First-principles data

Calculations on C₇H₁₀NO₆P (P-1, No. 2) with r2SCAN+rVV10 yield a shortest H–O bond length of 0.99 Å, a shortest H–N bond length of 1.04 Å, a shortest C–H bond length of 1.08 Å, a shortest C–O bond length of 1.22 Å, a NN C–C separation of 1.38 Å and a shortest P–O bond length of 1.51 Å.
With DFT-r2SCAN, we obtain for La₄RuCu (C2/c, No. 15) a shortest La–Ru bond length of 2.60 Å and a shortest La–Cu bond length of 3.04 Å.
Calculations on Ra₂AmReO₆ (Fm-3m, No. 225) with DFT-r2SCAN yield a shortest Re–O bond length of 1.98 Å, a shortest Am–O bond length of 2.31 Å and a shortest Ra–O bond length of 3.04 Å.
With DFT-r2SCAN, we obtain for Zr₄AuZnC₂ (P-6m2, No. 187) a shortest Zr–C bond length of 2.30 Å, a shortest Zr–Au bond length of 2.95 Å and a shortest Zr–Zn bond length of 3.00 Å.
With DFT-r2SCAN, we obtain for CaAgAsO₄ (I-4, No. 82) a shortest As–O bond length of 1.69 Å, a shortest Ca–O bond length of 2.25 Å and a shortest Ag–O bond length of 2.38 Å.
With DFT-r2SCAN, we obtain for La₂RhPt₃Ga₄ (P-4m2, No. 115) a shortest Pt–Ga bond length of 2.51 Å, a shortest Rh–Ga bond length of 2.51 Å and a shortest La–Pt bond length of 3.28 Å.
With r2SCAN+rVV10, we obtain for K3BAs2 (C2/c) a shortest B–As bond length of 1.87 Å and a shortest K–B bond length of 3.08 Å.
With DFT-r2SCAN, we obtain for Y2V4Ga3C3 (C2/c) a shortest V–C bond length of 2.01 Å, a shortest Y–C bond length of 2.43 Å and a NN Ga–Ga separation of 2.69 Å.